At the rev-vdW-DF2 level, ThCr2Si2-type BaRh2As2 [I4/mmm, no. 139] shows an average DOS within approximately ±0.2 eV of the Fermi level of 0.639 states/eV per atom.

According to DFT-PBEsol, the (010) surface of Ca2AgGe [Amm2] (7.7 Å film) has an average DOS within approximately ±0.2 eV of the Fermi level of 0.605 states/eV per atom.